First-principles data

compound  case  method  remark  result
aqueous cleavage of the Si-C bond of SiH-CH2 at a corner of the cage Si4(CH2)6, whose other corners bear H (a cluster model of SiC) by acid hydrolysis with H3O⁺  explicit solvation by 3 extra waters, 1 molar etchant, dissociative channel  LC-ωPBE-D3(BJ)/SMD//B3LYP-D4  this method missed its lab check; probably too high, as the hydronium must stay beside the bond  free energy of the pre-reaction complex with respect to the isolated reactants at 25 °C 32.0 kJ mol⁻¹; ΔG_TS1 relative to infinitely separated reactants (transfer of 3 H), 25 °C 167.6 kJ mol⁻¹; G_rel of the first intermediate (uncleaved bond) at 25 °C, referenced to the free reactants 162.4 kJ mol⁻¹; Gibbs free energy of the second intermediate (bond cleaved, nothing in its place) relative to the separated reactants at 25 °C 179.6 kJ mol⁻¹; relative Gibbs energy of the post-reaction complex (25 °C, separated reactants as zero) -25.4 kJ mol⁻¹
dried amorphous SiO2, with strained, exposed Si and 1.4 free OH per nm²  C atom (bonded to 3 H and C; one of 2 alike) of intact adsorbed acetylacetone (enol), coverage 0.69 per nm²  HSE06 ΔSCF on r2SCAN+rVV10 geometries  not checked against measurements; one small patch, and a learned potential made the glass; the surface is metastable, as it has a lower form; at best metastable, as a reacted form is lower  C 1s BE shift relative to the free Hacac molecule (C bonded to 3 H and C), 2-atom average 0.28 eV